compound & case & functional & remark & effective coordination number (ECoN) of Ti & max. Ti displacement from ideal site [Å] & average Nb bond length [Å] & length of the shortest bond to any niobium atom [Å] & effective coordination number (ECoN) of Nb & max. Nb displacement from ideal site [Å] \\
\hline
perovskite CaTiO3 with 1 In for Ti and 1 Nb for Ti in 8 formula units & lowest arrangement found, stress-free, space group P1 & r2SCAN+rVV10 & not checked against measurements & 5.8 & 0.12 & 1.974 & 1.928 & 5.9 & 0.03 \\